When LaAuZn2Ga in I-4m2 is calculated with DFT-LDA, the near-Fermi-level density of states (DOS, window half-width ≈ 0.2 eV) is 0.716 states/eV per atom.

When SrNi2Cu3 in P6/mmm (lattice parameters set to SrNi2Zn3 values) is calculated with DFT (PBEsol), the near-Fermi-level density of states (DOS, window half-width ≈ 0.2 eV) is 0.710 states/eV per atom, the largest atomic spin magnetic moment is 0.000 μB, the orientationally averaged unscreened plasma frequency is 4.059 eV, the basal-plane Drude plasma energy ħω_p is 3.981 eV, the c-axis Drude plasma frequency is 4.209 eV and the product of resistivity and electron mean free path, averaged over directions is 14.05 10⁻¹⁶ Ω m².

When Hf2ZrS3Te3 in P3m1 is calculated with r2SCAN+rVV10, the ΔE_f is -1.41 eV per atom.

We ran r2SCAN+rVV10 on Mo2CrS2Se4 in P3m1 ((0001) biaxial strain, ε = -3%) (remark: not the ground state; doubtful; without LO-TO splitting) and found that its maximum zone-center phonon frequency (no LO-TO splitting) is 497 cm-1.

When CuAgZnSiSTe3 in P1 ((001) biaxial strain, ε = +0.8%) is calculated with AM05, the theoretical minimum direct band gap is 0.338 eV.

We ran r2SCAN0 on Li2CsCl3 in Immm and found that its theoretical minimum direct band gap is 7.796 eV.

We ran HSE06 hybrid DFT on Hf2ZrVN4 in Pmmm and found that its magnetic moment is 0.29 μ_B/atom.

When ilmenite-type zinc metagermanate ((11-20) biaxial strain, ε = +1.5%) is calculated with DFT (PBEsol), the strain energy is 4.064 meV atom⁻¹ and the average in-plane stress (tensile positive) is 4.146 GPa.